Calculated properties

At the LAK ΔSCF on r2SCAN geometries level, an In atom (with a share of the trapped electrons; neighbours O at 2.11, 2.16, 2.37 and 2.44 Å; nearest metal Zn at 2.63 Å; 4.04 Å from the defect) at an O vacancy holding one H (charge -1; as H on metal; the missing O was bonded to 1 In and 3 Zn; nearest metals Zn at 1.7 Å, In at 2.0 Å, Zn at 2.3 Å, Zn at 3.1 Å and Zn at 3.2 Å) in InGaZnO₄ (amorphous, low density, 4.75 g/cm³) (remark: not checked against measurements; a learned potential made the glass; it may ionize in a larger cell; metals trap two of the electrons, and in HSE06 such forms are almost never as stable as charge +1; without the cell's charged background, about 0.2 eV higher per unit of positive charge) shows an In 3d core-level shift (CLS) from the mean In binding energy in the pristine film of -0.88 eV.
According to r2SCAN ΔSCF, an In atom (with a share of the trapped electrons; neighbours O at 2.05, 2.19 and 2.21 Å; nearest metal Zn at 2.64 Å; 4.04 Å from the defect) at interstitial H (charge -1; as a hydroxyl; nearest metals Zn at 2.4 Å, Zn at 2.6 Å, Zn at 2.7 Å, Zn at 2.7 Å and Zn at 2.9 Å) in amorphous In-Zn-O with In:Zn = 1:1 (remark: not checked against measurements; a learned potential made the glass; it may ionize in a larger cell; metals trap two of the electrons, and in HSE06 such forms are almost never as stable as charge +1; includes a lasting rearrangement of the glass; without the cell's charged background, about 0.2 eV higher per unit of positive charge) has an In 3d core-level shift (CLS) from the mean In binding energy in the pristine film of -0.42 eV.
According to LAK ΔSCF on r2SCAN geometries, an In atom (with a share of the trapped electrons; neighbours O at 2.13, 2.22, 2.26 and 2.29 Å; nearest metal In at 2.87 Å; 1.71 Å from the defect) at an O vacancy (charge 0; the missing O was bonded to 3 In; nearest metals In at 1.7 Å, In at 1.9 Å, In at 2.3 Å, In at 3.1 Å and Ga at 3.3 Å) in non-crystalline In–Ga–Zn oxide with [In]:[Ga]:[Zn] = 2:1:1 (remark: not checked against measurements; a learned potential made the glass) has an In 3d core-level shift (CLS) from the mean In binding energy in the pristine film of -0.39 eV.
According to HSE06 ΔSCF on r2SCAN geometries, an In atom (neighbours O at 2.11, 2.14, 2.21, 2.25 and 2.27 Å; H at 2.00 Å; nearest metal Ga at 3.19 Å; 2.0 Å from the defect) at interstitial H (charge -1; as H on metal; nearest metals In at 2.0 Å, In at 2.1 Å, In at 2.3 Å, Zn at 2.8 Å and Ga at 3.4 Å) in non-crystalline In–Ga–Zn oxide with [In]:[Ga]:[Zn] = 5:1:3 (remark: not checked against measurements; a learned potential made the glass; usually not the lowest form at this charge; without the cell's charged background, about 0.2 eV higher per unit of positive charge) has an In 3d core-level shift (CLS) from the mean In binding energy in the pristine film of 0.00 eV.
At the r2SCAN ΔSCF level, an In atom (with a share of the trapped electrons; neighbours O at 2.15, 2.19, 2.30 and 2.46 Å; nearest metal Zn at 2.64 Å; 4.89 Å from the defect) at interstitial H (charge -1; as a hydroxyl; nearest metals Zn at 2.1 Å, In at 2.4 Å, Zn at 2.5 Å, Zn at 2.6 Å and Zn at 2.9 Å) in amorphous In-Ga-Zn oxide (In:Ga:Zn = 5:1:6) (remark: not checked against measurements; a learned potential made the glass; the structure isn't a minimum in HSE06; it may ionize in a larger cell; metals trap two of the electrons, and in HSE06 such forms are almost never as stable as charge +1; includes a lasting rearrangement of the glass; without the cell's charged background, about 0.2 eV higher per unit of positive charge) shows an In 3d core-level shift (CLS) from the mean In binding energy in the pristine film of -0.62 eV.
At the HSE06 ΔSCF on r2SCAN geometries level, an In atom (with a share of the trapped electrons; neighbours O at 2.10, 2.16, 2.27 and 2.47 Å; nearest metal Zn at 2.61 Å; 3.24 Å from the defect) at interstitial H (charge -1; as a hydroxyl; nearest metals In at 2.7 Å, In at 2.8 Å, In at 2.9 Å, In at 3.0 Å and Zn at 3.1 Å) in non-crystalline In–Ga–Zn oxide with [In]:[Ga]:[Zn] = 3:1:1 (remark: not checked against measurements; a learned potential made the glass; metals trap two of the electrons, and in HSE06 such forms are almost never as stable as charge +1; includes a lasting rearrangement of the glass; without the cell's charged background, about 0.2 eV higher per unit of positive charge) shows an In 3d core-level shift (CLS) from the mean In binding energy in the pristine film of -0.50 eV.
According to HSE06 ΔSCF on r2SCAN geometries, an oxygen–indium divacancy (V(O)–V(In)) in bixbyite In₂O₃ (Ia-3, no. 206) (charge -1, on the In site with 6 O at 2.13 to 2.23 Å, atom: In with 6 O at 2.07 to 2.28 Å, 3.3 Å from the defect) (remark: such values missed their lab check, which had only other elements) has an In 3d core-level shift relative to the same site in the perfect crystal of -0.84 eV and an In 3d core-level binding energy shift relative to the average over In sites in the perfect crystal of -0.88 eV.
According to LAK ΔSCF on r2SCAN geometries, a random atom in amorphous In-Ga-Zn oxide (In:Ga:Zn = 2:1:3) (defect-free) (remark: not checked against measurements; a learned potential made the glass) has a maximum ΔEB(In 3d) over 4 sites, referenced to the mean for In in the defect-free film of 0.31 eV, an In 3d XPS BE shift variability between sites (1 SD, n = 4) of 0.25 eV, an average O 1s binding energy shift of 16 sites with respect to the O average in the defect-free film of 0.04 eV, an O 1s BE shift vs. the defect-free film's O mean (lowest of 16 sites) of -1.17 eV, a maximum ΔEB(O 1s) over 16 sites, referenced to the mean for O in the defect-free film of 0.76 eV and an O 1s XPS BE shift variability between sites (1 SD, n = 16) of 0.47 eV.
At the LAK ΔSCF on r2SCAN geometries level, an In atom (neighbours O at 2.15, 2.18, 2.20, 2.20, 2.28 and 2.32 Å; nearest metal In at 3.18 Å; 3.63 Å from the defect) at interstitial H (charge +1; as a hydroxyl; nearest metals In at 2.5 Å, In at 2.6 Å, In at 2.6 Å, In at 2.9 Å and In at 3.1 Å) in non-crystalline In–Ga–Zn oxide with [In]:[Ga]:[Zn] = 10:1:1 (remark: not checked against measurements; a learned potential made the glass; without the cell's charged background, about 0.2 eV higher per unit of positive charge) shows an In 3d core-level shift (CLS) from the mean In binding energy in the pristine film of -0.07 eV.
At the r2SCAN ΔSCF level, an In atom (with a share of the trapped electrons; neighbours O at 2.19, 2.28, 2.34 and 2.63 Å; nearest metal In at 3.36 Å; 1.83 Å from the defect) at an O vacancy (charge 0; the missing O was bonded to 2 In and 2 Zn; nearest metals In at 1.8 Å, In at 2.2 Å, Zn at 2.4 Å, Zn at 3.0 Å and Zn at 3.4 Å) in non-crystalline In–Ga–Zn oxide with [In]:[Ga]:[Zn] = 1:1:4 (remark: not checked against measurements; a learned potential made the glass; it may ionize in a larger cell) shows an In 3d core-level shift (CLS) from the mean In binding energy in the pristine film of -0.40 eV.
According to r2SCAN ΔSCF, an In atom (with a share of the trapped electrons; neighbours O at 2.24, 2.26, 2.29, 2.30 and 2.34 Å; nearest metal Ga at 2.61 Å; 2.34 Å from the defect) at interstitial H (charge -1; as a hydroxyl; nearest metals In at 2.3 Å, In at 2.4 Å, In at 2.4 Å, In at 2.8 Å and In at 2.9 Å) in non-crystalline In–Ga–Zn oxide with [In]:[Ga]:[Zn] = 3:1:2 (remark: not checked against measurements; a learned potential made the glass; it may ionize in a larger cell; metals trap two of the electrons, and in HSE06 such forms are almost never as stable as charge +1; without the cell's charged background, about 0.2 eV higher per unit of positive charge) has an In 3d core-level shift (CLS) from the mean In binding energy in the pristine film of -0.26 eV.
According to r2SCAN ΔSCF on HSE06 geometries, an In atom (bonded to 4 O at 2.09 to 2.36 Å and 1 In at 2.99 Å; 1.9 Å from the defect's centre; 3.5 Å into the amorphous InGa3Zn2O8 from the interface) at an O vacancy (charge 0; 4.1 Å into the amorphous InGa3Zn2O8 from the interface) in a stack of amorphous HfO2 on amorphous InGa3Zn2O8 (remark: atoms' shifts narrowly missed their lab check; one small model of the interface; includes a wider rearrangement of the stack) has an EB − ⟨EB⟩ for In 3d (average taken inside the amorphous InGa₃Zn₂O₈ without the defect) of -0.47 eV.
According to LAK ΔSCF on r2SCAN geometries, an In atom (with a share of the trapped electrons; neighbours O at 2.20, 2.21, 2.24 and 2.25 Å; nearest metal In at 2.85 Å; 3.6 Å from the defect) at interstitial H (charge -1; as a hydroxyl; nearest metals Ga at 2.4 Å, In at 2.6 Å, In at 2.6 Å, In at 2.6 Å and In at 2.9 Å) in non-crystalline In–Ga–Zn oxide with [In]:[Ga]:[Zn] = 2:2:1 (remark: not checked against measurements; a learned potential made the glass; it may ionize in a larger cell; metals trap two of the electrons, and in HSE06 such forms are almost never as stable as charge +1; without the cell's charged background, about 0.2 eV higher per unit of positive charge) has an In 3d core-level shift (CLS) from the mean In binding energy in the pristine film of -0.59 eV.
At the r2SCAN ΔSCF level, the metal atom (of those within 4 Å) whose 1s level changes most at an O vacancy (charge +2) in amorphous In-Ga-Zn oxide (In:Ga:Zn = 3:2:1) (remark: not checked against measurements; a learned potential made the glass; without the cell's charged background, about 0.2 eV higher per unit of positive charge) shows a mean In 3d core-level binding-energy shift over 4 In sites (relative to the In mean in the defect-free film) of 0.40 eV, a lowest In 3d binding energy shift among 4 In sites with respect to the In average in the defect-free film of 0.19 eV and a highest indium 3d binding-energy shift among the 4 sites occupied by indium, with that element's mean in the defect-free film taken as zero of 0.68 eV.
At the HSE06 ΔSCF on r2SCAN geometries level, an In atom (with a share of the trapped electrons; neighbours O at 2.17, 2.19, 2.28, 2.28 and 2.41 Å; nearest metal Zn at 2.83 Å; 2.04 Å from the defect) at an O vacancy (charge 0; the missing O was bonded to 2 In and 3 Zn; nearest metals Zn at 2.0 Å, In at 2.0 Å, Zn at 2.1 Å, In at 2.2 Å and Zn at 2.5 Å) in amorphous In-Zn oxide (In:Zn = 1:2) (remark: not checked against measurements; a learned potential made the glass; it may ionize in a larger cell) shows an In 3d core-level shift (CLS) from the mean In binding energy in the pristine film of -0.76 eV.
At the LAK ΔSCF on r2SCAN geometries level, an In atom (with a share of the trapped electrons; neighbours O at 2.08, 2.13, 2.23 and 2.52 Å; nearest metal Ga at 2.69 Å; 1.69 Å from the defect) at an O vacancy (charge 0; the missing O was bonded to 1 In, 1 Ga and 1 Zn; nearest metals Ga at 1.5 Å, In at 1.7 Å, Zn at 2.3 Å, In at 3.2 Å and Zn at 3.4 Å) in non-crystalline In–Ga–Zn oxide with [In]:[Ga]:[Zn] = 4:2:3 (remark: not checked against measurements; a learned potential made the glass) shows an In 3d core-level shift (CLS) from the mean In binding energy in the pristine film of -0.04 eV.